Simulation summary

compound & case & theory & remark & result \\
\hline
In silicate In-O scission by H$_{2}$O$_{2}$(aq) (cluster model In(OH)$_{2}$(H$_{2}$O)-OSi(OH)$_{3}$, no O-O scission) & 3 further explicit waters, etchant at 1 mol/L, a path on which the metal first binds the new group & ωB97M-V/SMD//B3LYP-D4 & this method missed its lab check; includes the metal's uptake of water; the metal may hold too few waters; forms with a further bridge, which can be much lower, were left out & electronic energy of the third intermediate relative to the separated reactants (with the bond whole and a new group other than water on the metal) -79.3 kJ/mol; electronic energy of the product complex relative to the separated reactants -83.4 kJ/mol \\
Si-N bond breaking by H2O (aqueous, Si3N4 cluster model Si(OH)$_{3}$-NHSiH$_{3}$) & 4 further explicit waters, in pure water, associative path & ωB97M-V/SMD//B3LYP-D4 & this method missed its lab check & electronic energy of the third intermediate relative to the separated reactants (adduct) -48.6 kJ/mol; electronic energy of the fourth transition state relative to the separated reactants (Si-N breaks) -38.5 kJ/mol; electronic energy of the product complex relative to the separated reactants -76.0 kJ/mol \\